- oxygen vacancy in amorphous In–Sn–O (In:Sn = 9:1), O site adjacent to 4 × In, average of 8 such sites: hybrid DFT (HSE06) (remark: a learned potential made the glass; not checked against measurements) lowest single-hop barrier, charge +2, vacancy moving 0.45 eV
- interstitial hydrogen in amorphous indium scandium oxide (In:Sc = 5:1), averaged over sites: DFT (r2SCAN) (remark: a learned potential made the glass; not checked against measurements; in r2SCAN it would probably ionise first at some sites) minimum one-step diffusion barrier for H hopping between metal neighbors in the -1 charge state 0.82 eV
- amorphous aluminum tin zinc oxide (Al:Sn:Zn = 1:2:4 in atomic ratio) with interstitial hydrogen, averaged over sites: HISS (remark: a learned potential made the glass; not checked against measurements) lowest single-step proton hopping barrier between O atoms, charge state +1 0.67 eV
- H2_i molecule in a-In-Ga-Zn-O at an In:Ga:Zn atomic ratio of 5:1:3, mean of void-adjacent sites: DD-PBE0 (remark: a learned potential made the glass; not checked against measurements) lowest barrier for an elementary H2 migration step at charge 0 1.07 eV
- substitutional F on the O site in amorphous Ga-Zn-O (Ga:Zn = 1:2), averaged over sites: hybrid DFT (HSE06) (remark: a learned potential made the glass; not checked against measurements; a lower hop is often missed; one hop doesn't show how mobile it is; the sites that gave a value needn't be typical) lowest Em for one F hop, q = +1 1.74 eV
- O vacancy with one H inside, in amorphous SnZnO (cation ratio Sn:Zn = 1:2), averaged over sites: HISS (remark: a learned potential made the glass; not checked against measurements) ΔE‡ of the lowest-barrier hop from H on metal to hydroxyl, defect charge +1 1.22 eV, minimum one-step diffusion barrier for H hopping between metal neighbors in the +1 charge state 1.88 eV
- (N2)_i in a-GaZnO (Ga:Zn = 1:5), mean of void-adjacent sites: hybrid DFT (HSE06) (remark: a learned potential made the glass; not checked against measurements; a lower hop is often missed; one hop doesn't show how mobile it is) lowest barrier for an elementary N2 migration step at charge 0 1.52 eV
- interstitial O in amorphous In-Ga oxide (In:Ga = 1:5), mean over sites: HSE06 (relaxed in HSE06) (remark: a learned potential made the glass; not checked against measurements; it may sooner change its charge at most sites; a lower hop is often missed) lowest single-hop barrier (charge 0, the O-O bond passes to another pair of O) 1.43 eV
- a-InGaZnO (In:Ga:Zn = 2:2:1) with one O atom replaced by F, averaged over sites: HISS (remark: a learned potential made the glass; not checked against measurements; a lower hop is often missed; one hop doesn't show how mobile it is) lowest Em for one F hop, q = +1 1.79 eV
- interstitial hydrogen in amorphous indium zinc oxide (In:Zn = 1:3), local coordination 3 Zn, mean of 3 sites: hybrid DFT (HSE06) (remark: a learned potential made the glass; not checked against measurements; in r2SCAN it would probably ionise first at some sites; a larger cell would probably lower r2SCAN's barrier at some sites) minimum one-step diffusion barrier for H hopping between metal neighbors in the -1 charge state 0.49 eV
- an O vacancy holding one H in amorphous In-Mg oxide (In:Mg = 5:1), mean over sites: DFT (r2SCAN) (remark: a learned potential made the glass; not checked against measurements) ΔE‡ of the lowest-barrier hop from H on metal to hydroxyl, defect charge +1 1.10 eV
- interstitial oxygen in amorphous indium gallium oxide (In:Ga = 1:2), averaged over sites: HSE06 (relaxed in HSE06) (remark: a learned potential made the glass; not checked against measurements; it may sooner change its charge at most sites; a lower hop is often missed) lowest single-hop barrier (charge 0, the O-O bond passes to another pair of O) 1.50 eV
- oxygen vacancy in amorphous In–Sb–O (In:Sb = 5:1), averaged over sites: DFT (r2SCAN) (remark: a learned potential made the glass; not checked against measurements) lowest single-hop barrier, charge +2, vacancy moving 0.51 eV
- an O vacancy in amorphous In-Sn oxide (In:Sn = 1:1), mean over sites: HISS (remark: a learned potential made the glass; not checked against measurements) lowest single-hop barrier, charge +2, vacancy moving 0.74 eV
- substitutional F on the O site in amorphous Ga-Zn-O (Ga:Zn = 5:1), averaged over sites: DFT (r2SCAN) (remark: a learned potential made the glass; not checked against measurements; a lower hop is often missed; one hop doesn't show how mobile it is) lowest Em for one F hop, q = +1 1.26 eV
- amorphous indium gallium zinc oxide (In:Ga:Zn = 5:1:6 in atomic ratio) with interstitial oxygen, averaged over sites: DFT (r2SCAN) (remark: a learned potential made the glass; not checked against measurements; it may sooner change its charge at some sites; a lower hop is often missed) lowest single-hop barrier (charge -2, the spare oxide ion moves on) 0.75 eV